Calculated properties

r²SCAN+rVV10 predicts that Bi3Ca2 (Pnna, orthorhombic) has a plasma frequency of 3.14 eV, a rms Fermi velocity of 7.00 ×10⁵ m/s, a resistivity times mean free path of 37.0 ×10⁻¹⁶ Ω m², a lowest plasma frequency of 1.81 eV, a highest plasma frequency of 3.71 eV and a resistivity times mean free path along best axis of 27.7 ×10⁻¹⁶ Ω m².
r²SCAN gives Ag3Al2F9 (R-3c, rhombohedral) a hole mass (in the ab plane) of 12 m_e.
r²SCAN+rVV10 gives Bi4CuNi2 (Cmcm, orthorhombic) a nearest neighbours (Ni–Cu) of 2.42 Å and a nearest neighbours (Ni–Bi) of 2.65 Å.
r²SCAN predicts that Ca3Ga2 (Immm) has an interband ε2 (0.5 eV) of 8.1, an interband ε2 (0.75 eV) of 18, an interband ε2 (1 eV) of 25, an interband ε2 (1.25 eV) of 30, an interband ε2 (1.5 eV) of 24 and an interband ε2 (2 eV) of 15.
r²SCAN gives Al4CoIrY2 (Amm2, orthorhombic) a plasma frequency of 3.59 eV, a rms Fermi velocity of 3.65 ×10⁵ m/s, a resistivity times mean free path of 15.0 ×10⁻¹⁶ Ω m², a lowest plasma frequency of 3.00 eV, a highest plasma frequency of 4.32 eV and a resistivity times mean free path along best axis of 10.9 ×10⁻¹⁶ Ω m².
r²SCAN gives Sr2Zn4GaSi3 (P-4m2) a quadrupole coupling size (Ga) of 42.2 MHz and a highest NQR line (Ga) of 21.1 MHz.
r²SCAN gives GaO7Pr2Sb (Imma, orthorhombic) (remark: 4f levels left out) an energy above hull of 18 meV/atom, a density of 6.75 g/cm³ and a formation energy with spin-orbit coupling of -2.678 eV/atom.
HSE gives CrCu3F8 (C2, monoclinic) a calculated least direct gap of 0.15 eV.